one Rh atom on free-standing monolayer 1H-WS2 with two neighbouring S vacancies in the upper face by RPBE on r2SCAN+rVV10 geometries (remark: not checked against measurements) => permeation barrier through the sheet from the upper side, relative to the adsorption site where the atom lands 4.22 eV, bottom-to-top penetration barrier (Eb) from the as-landed adsorbed state 2.41 eV
gaseous HfCl3(Me-amd), name: trichloro(N,N'-dimethylacetamidinato)hafnium by binary-encounter-Bethe (BEB) theory on Hartree-Fock orbitals with an ωB97M-V threshold (remark: not checked against measurements; Hartree-Fock's electronic state may differ from DFT's) => 70 eV total electron ionisation (EI) cross-section 25.8 Å², 100 eV total electron ionisation (EI) cross-section 25.2 Å², 200 eV total electron ionisation (EI) cross-section 20.0 Å², 500 eV total electron ionisation (EI) cross-section 11.8 Å², 1000 eV total electron ionisation (EI) cross-section 7.12 Å²
SiH3 adsorbed on Ni-terminated δ-Ni2Si(100) (axes b < a < c) precovered with 1.9 (EtCp) per nm², 1.57 nm² cell by rev-vdW-DF2 => closest Si(ads)–Ni(surf) contact 2.27 angstrom, closest H(ads)–Ni(surf) contact 1.62 angstrom, longest Si–H bond in the adsorbed species 1.67 angstrom
zinc-blende InP (F-43m), Si on In's site by r2SCAN+rVV10 => Bader charge on Si for defect charge state q = +1 1.92 e
amorphous InGaZnO4, Ga atom (bonded to 4 O; 3.48 Å from the defect) at an O vacancy holding one H (charge -1; as H on metal; the missing O was bonded to 1 In, 1 Ga and 2 Zn; nearest metals Ga at 2.0 Å, In at 2.1 Å, Zn at 2.3 Å, Zn at 2.4 Å and In at 3.6 Å) by r²SCAN (remark: not checked against measurements; a learned potential made the glass; it may ionize in a larger cell; metals trap two of the electrons, and in HSE06 such forms are almost never as stable as charge +1; without the cell's charged background, about 0.2 eV higher per unit of positive charge; with the core hole its sign may differ) => Ga 1s BE shift (initial state only) vs. mean Ga BE of the defect-free film 0.00 eV, defect-induced initial-state shift in the Ga 1s binding energy of the same atom 0.02 eV
the aqueous cleavage of the Si-O bond of Si(OSiH3)3-OSiH3 (a cluster model of SiO2) by water, 3 further explicit waters, in pure water, associative path by ωB97M-V/SMD//B3LYP-D4 (remark: this method missed its lab check) => free energy of the pre-reaction complex with respect to the isolated reactants at 25 °C 29.3 kJ/mol, free energy of intermediate 1 (adduct) at 25 °C with respect to the separated reactants 60.8 kJ/mol, free energy of intermediate 2 (an adduct) with respect to the isolated reactants at 25 °C 89.0 kJ/mol, ΔG of the product complex vs. separated reactants (25 °C) 31.5 kJ/mol
amorphous In-Ga-Zn oxide (In:Ga:Zn = 1:1:2), O atom (bonded to 1 In and 3 Zn at 1.92 to 2.31 Å), defect-free, quenched sample 3 by HSE06 on r2SCAN geometries (remark: such values missed their lab check; a learned potential made the glass) => ¹⁷O quadrupolar coupling constant C_Q -1.17 MHz
interstitial Cl in amorphous In2O3, at a site where it rests at charge -1 as a chloride ion, with Cl bonded to In at 2.67 Å, In at 2.72 Å, In at 2.89 Å, In at 2.96 Å, Fermi level at the conduction band minimum, against ½Cl2 by DD-PBE0 (remark: a learned potential made the glass; not checked against measurements; one site in one model) => formation energy at charge -1 0.02 eV
Ru(0001) (clean surface), bis(ethylcyclopentadienyl)ruthenium adsorbed on a full inhibitor layer of trimethoxy(propyl)silane (bound by Si(nPr)(OMe)3 → SiC6H15O3* + ½ H2; 1.9 per nm²), less one molecule per cell,, in-plane cell area 1.57 nm² by r2SCAN+rVV10 (remark: not checked against measurements) => energy change on adsorption of the intact molecule (negative if bound) -1.17 eV
N-doped amorphous In-Zn-O (one N_O, In:Zn = 2:1), at the oxygen site bound to zinc at 2.07 and 2.10 Å and to indium at 2.17 and 2.32 Å prior to defect formation by HSE (remark: a learned potential made the glass; not checked against measurements, and a related check on crystals missed; one site in one model) => O vacancy filling energy relative to ½N2 (q = +2 empty, q = -1 filled, EF at the CBM, negative if exothermic) 2.24 eV
bare alpha-Al2O3 (0001), surface Al atom (bonded to 5 O; 1.5 Å below the adsorbate-free surface's top heavy atom) beside reacted SiMe2(NMe2)2 (split into C4H12NSi (on Al and O) and C2H6N (on Al)), adsorbate coverage of 0.73 per nm² by PBEsol ΔSCF on r2SCAN+rVV10 geometries (remark: its lab check passed, but had no case like this; other products may be lower) => XPS chemical shift of Al 2p3/2 from the substrate component 0.20 eV
initially clean Si(100)-p(2×2) (asymmetric dimers) with 6.8 F/nm² added, recoil ejection of SiF from the surface, T = 0 K, supercell area 1.18 nm², outward normal recoil of the whole SiF species, with its Si atom 1.51 Å deeper than the topmost atom and 3 Si–Si bonds to the surface by HSE06 on r2SCAN geometries (remark: the same calculation in r2SCAN missed its lab check on differences between elements' cohesive energies) => energy to remove a neutral SiF fragment to infinity without any relaxation 6.42 eV
Ti(NH2)I3* → TiI3* + NH2* on N/Ti-terminated TiN(100) by rev-vdW-DF2 => dTS(Ti-N), breaking bond 4.12 angstrom, magnitude of the imaginary vibrational wavenumber at the saddle point, slab kept rigid 78 cm⁻¹, transition-state net Bader charge of the adsorbate -0.82 e, zero-point energy correction to the forward activation energy -0.05 eV
bimolecular gas-phase exchange MoO2I2 + Al(CH3)3 → MoO2(CH3)I + Al(CH3)2I by ωB97X-D3(BJ) => r_Mo–C (new bond in product 1) 2.09 angstrom, first-product Mayer bond order for the newly created Mo–C bond 1.06, Mo Hirshfeld charge (first product) 0.82 e, Al–I internuclear separation for the new bond in the second-listed product 2.47 angstrom, Al-I Mayer BO (bond formed, product 2) 1.13, charge on the aluminum centre in the second product by Hirshfeld partitioning 0.53 e
dissociation of adsorbed NO into adsorbed N and O on Al/Ir-terminated IrAl(110) by r2SCAN+rVV10//rev-vdW-DF2 (remark: the same calculation in rev-vdW-DF2 missed its lab check) => energy barrier for the surface reaction from the adsorbed initial state 0.45 eV
amorphous SiO2 surface with F at an areal density of 4.1 atoms/nm², surface Si atom (bonded to 3 O, and to O of the adsorbate; 3.3 Å below the adsorbate-free surface's top heavy atom) beside reacted Hf(OMe)4 (split into C3H9HfO3 (on O) and CH3O (on Si)), adsorbate coverage of 0.69 per nm² by r2SCAN+rVV10 (remark: one small patch, and a learned potential made the glass; the surface is metastable, as it has a lower form; other products may be lower) => smallest bond length d(Si–O) 1.60 angstrom, length of the longest silicon–oxygen bond 1.63 angstrom, length of the Si-O bond to the adsorbed species 1.64 angstrom